Computed values

[DD-PBE0] zircon-type HfSiO4, Ru_Si defect, 1/8 substitution: calculated maximum gap around the Fermi energy = 3.014 eV, calculated electronic gap between occupied and empty levels = 3.014 eV, total spin magnetic moment of the cell = 2 μ_B, largest on-site spin moment = 1.100 μ_B; vs experiment: undoped HfSiO4 (amorphous): band gap 6.0 eV
[hybrid DFT (HSE06)] InAl3N4 (space group Amm2, orthorhombic), neutral V_Al defect (site 2 of 2), periodic cell with 32 atoms: calculated maximum gap around the Fermi energy = 0.528 eV, calculated electronic gap between occupied and empty levels = 0.518 eV, total spin magnetic moment of the cell = 3 μ_B, largest on-site spin moment = 0.557 μ_B
[rVV10] W4MoS7Se3 (space group Cm, monoclinic): calculated maximum gap around the Fermi energy = 0.936 eV, calculated electronic gap between occupied and empty levels = 0.936 eV
[evGW@r²SCAN] Rb2ZnAsH (space group P21/m), Ga substituting for Zn, 1 in 6: calculated maximum gap around the Fermi energy = 1.837 eV, calculated electronic gap between occupied and empty levels = 1.837 eV